{"formula": "ion-pair process e⁻ + Mo(C₆H₆)₂ → [Mo(C₆H₆)]⁻ + [C₆H₆]⁺ + e⁻ (gas phase)", "xc": "r²SCAN-D4//ωB97X-D3(BJ)", "remark": "not checked against measurements", "thermochemical threshold energy at 0 K [eV]": 11.96}
{"formula": "AlAs", "case": "La at the Al position (La_Al), defect conc. 1E20/cm³, charge 0", "xc": "HSE06 (partly with r²SCAN force constants) + T-matrix and Boltzmann transport", "remark": "the same calculation in r2SCAN missed its lab check; from a small supercell, whose images affect the defect strongly", "mean phonon-defect scattering rate (0.5 THz) [ns⁻¹]": 0.37, "mean phonon-defect scattering rate (1 THz) [ns⁻¹]": 250, "mean phonon-defect scattering rate (1.5 THz) [ns⁻¹]": 41, "mean phonon-defect scattering rate (2 THz) [ns⁻¹]": 54, "mean phonon-defect scattering rate (3 THz) [ns⁻¹]": 75, "mean phonon-defect scattering rate (4 THz) [ns⁻¹]": 69}